SbAsTeSe2 in R3m, No. 160, nitrogen at the selenium position, site 3a at 0 0 0.39, in the growth that favours it most / r2SCAN+rVV10 with HSE06 band edges / formation energy with Fermi level in mid gap: 2.61 eV
Ba(NO3)Cl in Pnma, No. 62, antisite chlorine on the oxygen sublattice, site 8d at 0.07 0.55 0.35, in equilibrium with the phases into which the crystal would decompose / r2SCAN with HSE06 band edges (remark: further charges may be stable) / formation energy with Fermi level in mid gap: 3.07 eV